{"compound": "Rh6MoSi", "space_group": "P4/mmm", "method": "PET-OMAD-S (machine-learned potential)", "formation enthalpy [eV atom⁻¹]": -0.4}
{"compound": "GaInTeS5", "space_group": "P1", "method": "DFT (PBEsol)", "unit-cell parameter a [Å]": 6.434, "unit cell dimension b [Å]": 6.585, "cell length c [Å]": 6.707, "theoretical density [g/cm³]": 3.738, "avg. NN distance rNN [Å]": 2.311}
{"compound": "Ta2KNaS4", "space_group": "P-3m1", "method": "TASK", "remark": "doubtful", "CBM effective mass [m₀]": 0.77}
{"compound": "SnAuAs", "space_group": "R3m", "method": "r2SCAN meta-GGA", "softest optical mode frequency at q = 0 (negative if unstable) [1/cm]": 57.67}